DFT results

free-standing TiO$_{2}$ in the rutile structure (P42/mnm, (110) slab, thickness = 3 cation layers), bare; r2SCAN on r2SCAN+rVV10 geometries (remark: not checked against measurements; these methods wrongly put other TiO2 phases below rutile); energy relative to the bulk rutile (P42/mnm) phase 378.2 meV per cation